We ran PET-OMAD-S (machine-learned potential) on monoclinic Ag3Cu3Sn2 intermetallic in Pm, #6 and found that its bulk modulus K is 102 GPa.
We ran rev-vdW-DF2 on 1T-TiSSe in P3m1 and found that its bulk modulus K is 38 GPa.